First-principles data

HSE06 run on Ag₃Cu₃P₂S₈ (010) [P1], top layer S, then Cu₂S, from the bulk band edges finished: conduction band minimum below the vacuum level = 3.71 eV
r2SCAN run on TiV2C2 [Immm], (001) surface, ending in half a plane of Ti over C finished: isotropic part of the surface stress tensor (positive for tension) = 0.8 N/m